r2SCAN meta-GGA predicts that Ba2InGe2 [C2/m] has a D(EF) of 0.51 per eV per atom.

r2SCAN meta-GGA predicts that Y5NiPb3 [P63/mcm] has a D(EF) of 0.74 per eV per atom.

r2SCAN meta-GGA gives Ag5TeO5 [C2/m] a D(EF) of 0.073 per eV per atom.

r2SCAN meta-GGA predicts that Sc5Co4Au [P4/mmm] has a D(EF) of 0.35 per eV per atom.